rock-salt CaS; HSE06; calculated least direct gap 4.32 eV [lab value: smallest direct gap 5.34 eV (NaCl type, single crystal, 2 K, direct gap at X point)]
SrGaSiH [P3m1]; HSE06; calculated least direct gap 1.72 eV
MgO; HSE06; calculated least direct gap 6.61 eV [lab value: band gap 7.5 eV (rocksalt, approximate value)]